{"compound": "ordered Sc₀.₅In₀.₅N", "space_group": "P4/nmm, No. 129", "method": "HSE06", "remark": "without LO-TO splitting", "maximum zone-center phonon frequency (no LO-TO splitting) [cm⁻¹]": 617}
{"compound": "NiSrF₆", "space_group": "R3̄m, No. 166", "system": "(112̄0)-plane biaxial strain: -4.5%, cell clamped out of plane", "method": "r2SCAN", "remark": "without LO-TO splitting", "maximum zone-center phonon frequency (no LO-TO splitting) [cm⁻¹]": 685}
{"compound": "Mg₃BN₃", "space_group": "P4/mmm, No. 123", "system": "uniaxial strain ∥ [001]: +2%, transverse dimensions constant", "method": "PBEsol", "remark": "without LO-TO splitting", "maximum zone-center phonon frequency (no LO-TO splitting) [cm⁻¹]": 1724}
{"compound": "ordered In₀.₅Ga₀.₅Sb₀.₅As₀.₅", "space_group": "P3m1, No. 156", "method": "PBEsol", "remark": "without LO-TO splitting", "maximum zone-center phonon frequency (no LO-TO splitting) [cm⁻¹]": 245}
{"compound": "YPd", "space_group": "Cmcm", "system": "+1.2% uniaxial strain along [010]", "method": "MEAM (force field)", "remark": "without LO-TO splitting", "maximum zone-center phonon frequency (no LO-TO splitting) [cm⁻¹]": 195}
{"compound": "NbC", "space_group": "P6̄m2, No. 187", "experiment": "NbC (Fm-3m): zone-centre TO phonon 17 THz (zone-centre optical mode, TO and LO not distinguished)", "method": "PET-OMat-S (machine-learned potential)", "remark": "without LO-TO splitting", "maximum zone-center phonon frequency (no LO-TO splitting) [cm⁻¹]": 450}
{"compound": "Ni₂Ge", "space_group": "P6₃/mmc, No. 194", "system": "under biaxial strain of +1% in the (112̄0) plane", "method": "HSE06", "remark": "without LO-TO splitting", "maximum zone-center phonon frequency (no LO-TO splitting) [cm⁻¹]": 300}
{"compound": "CuNiTe", "space_group": "F4̄3m, No. 216", "system": "under biaxial strain of -2% in the (001) plane", "method": "PET-OMat-S (machine-learned potential)", "remark": "without LO-TO splitting", "maximum zone-center phonon frequency (no LO-TO splitting) [cm⁻¹]": 216}
{"compound": "Ti₂HfScP₂", "space_group": "I4mm, No. 107", "method": "PBEsol", "remark": "without LO-TO splitting", "maximum zone-center phonon frequency (no LO-TO splitting) [cm⁻¹]": 369}
{"compound": "HfZrN2O", "space_group": "I4mm", "method": "PBEsol", "remark": "without LO-TO splitting", "maximum zone-center phonon frequency (no LO-TO splitting) [cm⁻¹]": 785}
{"compound": "Al₂MgSr", "space_group": "R3m, No. 160", "method": "PBEsol", "remark": "without LO-TO splitting", "maximum zone-center phonon frequency (no LO-TO splitting) [cm⁻¹]": 358}
{"compound": "PbTi₃", "space_group": "Cmcm, No. 63", "method": "HSE06", "remark": "without LO-TO splitting", "maximum zone-center phonon frequency (no LO-TO splitting) [cm⁻¹]": 284}